When YCrF6 in Fm-3m (same cell size and shape as YTiF6) is calculated with DFT (r2SCAN), the theoretical band gap is 3.37 eV. When Ag3VTe4 in P-43m (-2% equibiaxial strain in (110)) is calculated with hybrid DFT (HSE06), the theoretical band gap is 1.30 eV.